TaTi3C4 in Pm-3m, #221, substitutional germanium on the carbon site (next to 2 Ta and 4 Ti), 1 in 16 | r2SCAN meta-GGA | density of states within about 0.4 eV of the Fermi level 0.259 states/eV per atom
Ag2Zn7 in P-31m, neutral Ag vacancy, 27-atom cell | GGA-PBEsol | density of states within about 0.4 eV of the Fermi level 0.311 states/eV per atom
Nb2PdPtGe2 in Pmc21, #26 | HSEsol | density of states within about 0.4 eV of the Fermi level 0.422 states/eV per atom | energy of mixing from NbPtGe and NbPdGe in the Pnma structure -5.248 meV/atom
Y6CSe3S2 in C2/m | optB86b-vdW | density of states within about 0.4 eV of the Fermi level 0.362 states/eV per atom
Fe6Co4PdNi in P4mm, #99 | HSE06 hybrid DFT (remark: doubtful: the cell isn't fully relaxed) | density of states within about 0.4 eV of the Fermi level 0.271 states/eV per atom | spin polarisation near the Fermi level -14.00 % | largest spin moment on one atom 3.537 μB
Pt7Ag in Fm-3m, #225 | r2SCAN+SOC | density of states within about 0.4 eV of the Fermi level 1.074 states/eV per atom
Ba2Pt6SnGe in C2/m, #12, neutral germanium-on-platinum antisite (site 2 of 2), 30-atom cell | GGA-PBEsol | density of states within about 0.4 eV of the Fermi level 0.407 states/eV per atom
BaPtIn5 in P4/mmm | r2SCAN+SOC | density of states within about 0.4 eV of the Fermi level 0.342 states/eV per atom
Hf6Fe5Rh in C2/m, #12, substitutional tantalum on the hafnium site (next to 6 Fe, 6 Hf and 2 Rh), 1 in 12 | r2SCAN meta-GGA | density of states within about 0.4 eV of the Fermi level 0.520 states/eV per atom | spin polarisation near the Fermi level 38.79 % | net spin moment of the cell 3.82 μB | largest spin moment on one atom 1.093 μB
Mn2CoAl3 in P4/mmm, #123, neutral manganese-on-aluminum antisite (12-fold site), 24-atom cell | GGA-PBEsol | density of states within about 0.4 eV of the Fermi level 0.660 states/eV per atom | spin polarisation near the Fermi level -9.32 % | net spin moment of the cell 19.18 μB | largest spin moment on one atom 2.211 μB
Ba2SrAl2SnO9 in P-3m1, #164 | MS-B86bl | density of states within about 0.4 eV of the Fermi level 0.713 states/eV per atom | energy of mixing from Sr3Al2SnO9 and Ba3Al2SnO9 in the P-3m1 structure 1.001 meV/atom
CaPt2Zn in C2/m, neutral H interstitial, 36-atom cell | GGA-PBEsol (remark: doubtful: it relaxed to a cell whose proportions differ from the given one's by over 8%) | density of states within about 0.4 eV of the Fermi level 0.351 states/eV per atom
huntite-type EuAl3B4O12, substitutional sulfur on the oxygen site (site 2 of 3), 1 in 24 | GGA-PBEsol | density of states within about 0.4 eV of the Fermi level 0.461 states/eV per atom | spin polarisation near the Fermi level 82.78 % | net spin moment of the cell 12 μB | largest spin moment on one atom 6.161 μB
SnGe5Si8 in R3m, neutral Ge interstitial, 42-atom cell | optB88-vdW | density of states within about 0.4 eV of the Fermi level 0.128 states/eV per atom
Fe5Al8 in I-43m, #217, substitutional palladium on the aluminum site (12-fold site), 1 in 16 | r2SCAN meta-GGA | density of states within about 0.4 eV of the Fermi level 0.496 states/eV per atom | spin polarisation near the Fermi level -63.04 % | largest spin moment on one atom 2.459 μB
Zr2VSi2 in P4/mbm, neutral V-on-Si antisite, 30-atom cell | r2SCAN meta-GGA | density of states within about 0.4 eV of the Fermi level 0.717 states/eV per atom
IrCuO4 in I41md, #109, neutral missing oxygen atom (next to 1 Cu and 2 Ir), 24-atom cell | v2-sregTM | density of states within about 0.4 eV of the Fermi level 0.622 states/eV per atom
LaTaGe in P4/nmm, #129 | GGA-PBEsol | density of states within about 0.4 eV of the Fermi level 0.730 states/eV per atom
BaMgCu in P4/nmm, #129, neutral missing copper atom, 24-atom cell | WC (remark: doubtful: it relaxed to a cell whose proportions differ from the given one's by over 8%) | density of states within about 0.4 eV of the Fermi level 0.727 states/eV per atom
Ti4VGe3 in C2/c, #15 | HSE06 hybrid DFT | density of states within about 0.4 eV of the Fermi level 0.470 states/eV per atom
ZrTi4Se10 in P-3m1, #164, neutral missing titanium atom (site 1 of 2), 45-atom cell | DFT-LDA | density of states within about 0.4 eV of the Fermi level 0.447 states/eV per atom
TiSnPt2Se8 in P3m1, #156 | BEEF-vdW | density of states within about 0.4 eV of the Fermi level 0.239 states/eV per atom
Ga4Al4N7As in Cm, #8, substitutional mercury on the aluminum site (site 3 of 4), 25% Hg | SCAN (remark: doubtful: the k-mesh, or the interpolation on it, may be too coarse) | density of states within about 0.4 eV of the Fermi level 0.141 states/eV per atom
RuCu8Al3 in P3m1, #156, neutral missing aluminum atom (next to 5 Cu and 3 Ru), 48-atom cell | GGA-PBEsol | density of states within about 0.4 eV of the Fermi level 0.404 states/eV per atom